Compound, Symmetry, System, Method, Remark, Result
A15 Nb3Si, -, "Cd_Nb, substituted fraction x = 1/24", r²SCAN+D3(BJ)-ATM, -, electronic DOS in a window of about ±0.4 eV centered on the Fermi energy 0.801 states/eV per atom
NiWO4, #13, "Sb_Ni, substituted fraction x = 1/4", PBEsol, not the ground state, substitution energy E_sub 0.23 eV
ZnAl2Se3Te, #1, "Ag_Zn, substituted fraction x = 1/5", HSE06, -, length of lattice vector a 5.752 angstrom; lattice parameter b 5.777 angstrom; unit cell dimension c 6.757 angstrom; avg. dopant–NN distance (4 neighbors) 2.663 angstrom; ΔV_atom/V_atom 0.888 %
L10 AuCu, P4/mmm, "Co substituting for Cu, 1 in 16", r2SCAN, -, length of lattice vector a 2.870 angstrom; unit cell dimension c 3.531 angstrom; avg. dopant–NN distance (12 neighbors) 2.748 angstrom; ΔV_atom/V_atom 0.136 %
HfTiMnRh, P4mm, -, PET-OMat-S (machine-learned potential), -, lowest optical-branch frequency at the BZ center (negative for an imaginary mode) 109.9 1/cm
La2RuPd, Fm-3m, "(110) surface, 12.6 Å film", HSE06, -, computed energy gap 0.00 eV
HfTiGaSi2, Cm, -, r2SCAN, -, electronic DOS in a window of about ±0.4 eV centered on the Fermi energy 0.460 states/eV per atom; mixing energy relative to Hf2GaSi2 and Ti2GaSi2 in the Immm structure 11.99 meV atom⁻¹
Ca8As5P, #82, "neutral v_Ca (site 2 of 2), 28-atom supercell, elemental reference states", WC, doubtful: it includes the strain energy of another functional's geometry, defect formation enthalpy ΔH_f 3.24 eV
MnRuIrGe, #216, "(1 1 0) slab, 8.5 Å thick layer", PBEsol, -, computed energy gap 0.00 eV
W3Te4, -, "(10-11) thin film, t ≈ 14 Å, outermost Te atoms replaced with S", HSE12s, -, work function Φ 5.10 eV
Sr4RhAg2, C2/m, "(110) surface, 8.8 Å film", HSE12, -, work function Φ 2.38 eV
Cu3Sn, #194, "Ge_Cu, substituted fraction x = 1/18", HSE06, -, electronic DOS in a window of about ±0.4 eV centered on the Fermi energy 0.202 states/eV per atom